DFT results

In2CdHg (001) (P4/mmm) / DFT (r2SCAN) / surface energy γ: 0.39 J/m²
AlSi2As (11-23) (R3m) / DFT (r2SCAN) (remark: may be polar) / surface energy γ: 1.31 J/m²
Cu3Ta7O19 (P-1), (-213) surface / r2SCAN+U (remark: perhaps lowered by a distortion) / surface energy γ: 1.22 J/m²
Bi2BaO6 (0001) (P-31m) / r2SCAN+rVV10 (remark: perhaps lowered by a distortion) / surface energy γ: 1.59 J/m²
MgBa3Te2S3 (011) (Imm2) / r2SCAN+rVV10 / surface energy γ: 0.53 J/m²
Ni3FeB2 (113) (Fmm2) / DFT (r2SCAN) / surface energy γ: 2.31 J/m²
CaPt6O8 (Pm-3), (100) surface / DFT (r2SCAN) / surface energy γ: 1.72 J/m²
NdCrB2O6 (10-11) (R-3) / DFT (r2SCAN) / surface energy γ: 1.16 J/m²
CrO(OH) (Pmn21), (001) surface / r2SCAN+U / surface energy γ: 1.33 J/m²
CdCaSi (211) (F-43m) / r2SCAN+rVV10 (remark: may be polar) / surface energy γ: 1.06 J/m²
Cs2NO3Br (001) (Pnma) / r2SCAN+rVV10 / surface energy γ: 0.21 J/m²
ZnIr5NiLi3 (100) (Cm), no spin / DFT-PBEsol / surface energy γ: 1.67 J/m²
Mg2LaLi (113) (P4_2/mmc) / DFT (r2SCAN) (remark: perhaps lowered by a distortion) / surface energy γ: 0.86 J/m²
GeSeS (10-1) (C2) / DFT (r2SCAN) / surface energy γ: 0.21 J/m²
Cu2Ni3P8 (100) (P-1), no spin / DFT (r2SCAN) / surface energy γ: 0.28 J/m²
PdBa2 (0001) (P-3m1) / DFT (r2SCAN) / surface energy γ: 0.22 J/m²
Ru3Ti3AsP2 (10-11) (P-6) / r2SCAN+rVV10 / surface energy γ: 2.24 J/m²
Sb2Se2S (P63mc), (10-13) surface / r2SCAN+rVV10 / surface energy γ: 0.37 J/m²
PbSe2 (001) (I4/mcm) / r2SCAN+rVV10 / surface energy γ: 0.45 J/m²
Bi2SrO6 (10-11) (P-31m) / r2SCAN+rVV10 / surface energy γ: 0.92 J/m²
Ru2LiSi (311) (Fm-3m) / DFT (r2SCAN) / surface energy γ: 1.94 J/m²
W2IrB6 (Cmcm), (021) surface / DFT (r2SCAN) / surface energy γ: 3.00 J/m²
GeAs2Te4 (C2/m), (10-1) surface / r2SCAN+rVV10 / surface energy γ: 0.27 J/m²
PbBi6O12 (P1), (01-1) surface / DFT (r2SCAN) (remark: may be polar) / surface energy γ: 0.39 J/m²
Ga2Hf9MgSb4 (100) (I-42m) / r2SCAN+rVV10 / surface energy γ: 1.73 J/m²
Bi3LuO6 (0001) (R3) / DFT (r2SCAN) / surface energy γ: 0.29 J/m²
Zn3Si2O7 (P21), (001) surface / DFT (r2SCAN) / surface energy γ: 0.87 J/m²
Na3Zr4Se7 (R3), (01-12) surface / DFT (r2SCAN) (remark: perhaps lowered by a distortion) / surface energy γ: 0.39 J/m²
cubic MoLiCsO4 (210) / DFT (r2SCAN) / surface energy γ: 0.39 J/m²
Zn4SbPI2 (001) (I-42m) / r2SCAN+rVV10 / surface energy γ: 0.37 J/m²
MoKF7 (10-10) (R3) / r2SCAN+rVV10 / surface energy γ: 0.24 J/m²
AlMg2AgSe4 (101) (I-42m) / r2SCAN+rVV10 / surface energy γ: 0.64 J/m²